* Zr3Pd7Si4 (space group C2/m): DFT-r2SCAN mean interband ε2 from 800 to 2500 nm 41
* monoclinic PtSr2Si2 (space group C2/m): DFT-r2SCAN mean interband ε2 from 800 to 2500 nm 16
* orthorhombic Al2Pd3Sr (space group Cmcm): DFT-r2SCAN mean interband ε2 from 800 to 2500 nm 41
* hexagonal ZnCaSi (space group P63/mmc): DFT-r2SCAN mean interband ε2 from 800 to 2500 nm 11
* tetragonal Zn3Ni4Ta (space group P4/mmm): DFT-r2SCAN mean interband ε2 from 800 to 2500 nm 39
* W3BC (space group Cmcm): DFT-r2SCAN mean interband ε2 from 800 to 2500 nm 50
* tetragonal Ag3Ba2LiSb4 (space group P-4m2): r2SCAN+rVV10 mean interband ε2 from 800 to 2500 nm 9.9
* trigonal Ga2AgY3 (space group P-3m1): DFT-r2SCAN mean interband ε2 from 800 to 2500 nm 24
* rhombohedral BiY8As3Te4 (space group R-3m): r2SCAN+rVV10 mean interband ε2 from 800 to 2500 nm 6.0
* monoclinic Ir2CoGe4 (space group C2/m): DFT-r2SCAN mean interband ε2 from 800 to 2500 nm 16
* Ca2Pd2P (space group C2/c): DFT-r2SCAN mean interband ε2 from 800 to 2500 nm 22
* hexagonal LaGe3 (space group P63/mmc): DFT-r2SCAN mean interband ε2 from 800 to 2500 nm 27
* Sr2Cu3AuSb4 (space group P-4m2): DFT-r2SCAN mean interband ε2 from 800 to 2500 nm 16
* hexagonal Sn2CoHf6 (space group P-62m): DFT-r2SCAN mean interband ε2 from 800 to 2500 nm 24
* tetragonal Co4TiSc3 (space group P4/mmm): DFT-r2SCAN mean interband ε2 from 800 to 2500 nm 17
* Y2Ni3RhAs4 (space group P-4m2): DFT-r2SCAN mean interband ε2 from 800 to 2500 nm 37
* tetragonal Al2ZnV (space group I-4m2): DFT-r2SCAN mean interband ε2 from 800 to 2500 nm 19
* β-divanadium nitride: DFT-r2SCAN mean interband ε2 from 800 to 2500 nm 45
* rhombohedral Pt2Pd2Ru (space group R-3m): DFT-r2SCAN mean interband ε2 from 800 to 2500 nm 93
* orthorhombic PdRu3Zr4 (space group Pmmm): DFT-r2SCAN mean interband ε2 from 800 to 2500 nm 36
* Co5Ir4 (space group I4/mmm): DFT-r2SCAN mean interband ε2 from 800 to 2500 nm 65
* tetragonal Tl3Dy5 (space group I4/mcm): DFT-r2SCAN mean interband ε2 from 800 to 2500 nm 37
* monoclinic BaN (space group C2/m): r2SCAN+rVV10 mean interband ε2 from 800 to 2500 nm 8.8
* hexagonal ZnNiTi (space group P-62m): DFT-r2SCAN mean interband ε2 from 800 to 2500 nm 37